Calculated properties

Hf2TlC [R-3m, no. 166] was studied in phonons alone in r2SCAN, at 300 K, where its mean free path of electrons at 300 K in r2SCAN equals 16.3 nm.
ZrN [P63/mmc, no. 194] was studied in phonons alone in r2SCAN, at 300 K, where its mean free path of electrons at 300 K in r2SCAN equals 8.5 nm.
LaNiC2 [Amm2, no. 38] was studied in phonons alone in r2SCAN, at 300 K, where its mean free path of electrons at 300 K in r2SCAN equals 2.4 nm.
Within phonons alone in r2SCAN, at 300 K, Pd8Pt2Ga [C2/m, no. 12] is found to have a mean free path of electrons at 300 K in r2SCAN of 6.5 nm.
Mg3Zr9C2N10 [P-3m1, no. 164] was studied in phonons alone in r2SCAN, at 300 K, where its mean free path of electrons at 300 K in r2SCAN equals 10.4 nm.
LuAg4 [I4/m, no. 87] was studied in phonons alone in r2SCAN, at 300 K, where its mean free path of electrons at 300 K in r2SCAN equals 19.3 nm.
Rb2KAg9Au6 [Cmmm, no. 65] was studied in phonons alone in r2SCAN, at 300 K, where its mean free path of electrons at 300 K in r2SCAN equals 14.8 nm.
CsPt9CuSiAs2 [Amm2, no. 38] was studied in phonons alone in r2SCAN, at 300 K, where its mean free path of electrons at 300 K in r2SCAN equals 6.6 nm.
Within phonons alone in r2SCAN, at 300 K, ordered Li2MgGa0.5Al0.5 [R3m, no. 160] is found to have a mean free path of electrons at 300 K in r2SCAN of 14.4 nm.
Within phonons alone in r2SCAN, at 300 K, Pm5Ni2 [C2/c] is found to have a mean free path of electrons at 300 K in r2SCAN of 1.2 nm.
Hf3Ti2B8N [P-6m2, no. 187] was studied in phonons alone in r2SCAN, at 300 K, where its mean free path of electrons at 300 K in r2SCAN equals 26.4 nm.
Hf3Be4C5 [R-3m] was studied in phonons alone in r2SCAN, at 300 K, where its mean free path of electrons at 300 K in r2SCAN equals 24.0 nm.